ScSe2 (C2/m) by HSE06 -> theoretical band gap 0.87 eV
Sc$_{6}$Fe$_{16}$Ga$_{7}$As (Fm-3m) by r²SCAN -> largest atomic moment 2.89 μB, magnetisation 1.08 T, size of the spin polarisation at Fermi level 19 %, lead of parallel spins over the best other order 8.3 meV per magnetic atom